triclinic CaGe₂O₅, tungsten substituting for germanium (WGe) (site 2 of 3), substituted fraction x = 1/12; DD-r2SCANH; calculated electronic gap between occupied and empty levels 3.043 eV; net spin magnetization integrated over the cell 2 μB; maximum atom-resolved spin moment 1.063 μB
rhombohedral NaRhSe₂ (space group R3m), chlorine substituting for selenium (ClSe) (site 1 of 2), doped with 25% chlorine; HSE06; calculated electronic gap between occupied and empty levels 0.000 eV; net spin magnetization integrated over the cell 1 μB; maximum atom-resolved spin moment 0.870 μB
zinc metasilicate ilmenite, chromium substituting for silicon (CrSi), substituted fraction x = 1/8; HSE12s; calculated electronic gap between occupied and empty levels 2.987 eV; net spin magnetization integrated over the cell 2 μB; maximum atom-resolved spin moment 2.058 μB
ScTlTe2 (space group R-3m), As substituting for Te, 1 in 14; PBEsol; calculated electronic gap between occupied and empty levels 0.000 eV
rhombohedral H₃Fe₂O₃Cl (space group R3̄m), copper substituting for iron (CuFe) (4-fold site), substituted fraction x = 1/8; HISS; calculated electronic gap between occupied and empty levels 2.359 eV; net spin magnetization integrated over the cell 29 μB; maximum atom-resolved spin moment 3.619 μB
trigonal SbTe (space group P3̄m1), manganese substituting for antimony (MnSb) (site 1 of 3), substituted fraction x = 1/18; HSE06+D3(BJ) (remark: doubtful: the moment doesn't fit the electron count, so bands are partly filled on this k-mesh); calculated electronic gap between occupied and empty levels 0.000 eV; net spin magnetization integrated over the cell 4.998 μB; maximum atom-resolved spin moment 4.441 μB
monoclinic ScTl₂BiSe₄ (space group P2/m), neutral thallium-on-bismuth antisite (TlBi), supercell size: 32 atoms; HSEsol; calculated electronic gap between occupied and empty levels 0.197 eV
1T-TiS2 (space group P-3m1), Mo substituting for Ti, 1 in 9; HSE06; calculated electronic gap between occupied and empty levels 0.000 eV; net spin magnetization integrated over the cell 2 μB; maximum atom-resolved spin moment 1.683 μB
monoclinic Si₇Ge₂Sn₅ (space group Cm); PBEsol; calculated electronic gap between occupied and empty levels 0.000 eV
hexagonal TaNb₄V₂N₇ (space group P6̄m2), carbon substituting for nitrogen (C(N)) (site 2 of 4), doped with 14.3% carbon; vdW-DF3-opt1; calculated electronic gap between occupied and empty levels 0.000 eV
monoclinic Y₂Sc₃In₃N₈ (space group C2/m), germanium substituting for nitrogen (GeN) (site 3 of 5), substituted fraction x = 1/16; r2SCAN+D3(BJ); calculated electronic gap between occupied and empty levels 0.110 eV
antiperovskite Sr₃SnO (space group Pm3̄m); r2SCAN; calculated electronic gap between occupied and empty levels 0.053 eV